First-principles data

β-lithium phosphate (space group Pmn2<sub>1</sub>, #31) / G0W0@r2SCAN / computed difference between the direct and fundamental G0W0 band gaps without excitonic effects 0.13 eV